| compound | space group | theory | remark | V/N [Å³ per atom] |
|---|---|---|---|---|
| Mg2Zn2S3Se | C2/m | SevenNet-0 (machine-learned potential) | - | 17.9 |
| K2TaRuO6 | Fm-3m | GGA-PBEsol | not the ground state; doubtful | 12.1 |